Computed values

compound; symmetry; method; adsorption energy of H by RPBE [eV]
hexagonal Hf3CaN4(0001) surface; P63/mmc; RPBE; -0.87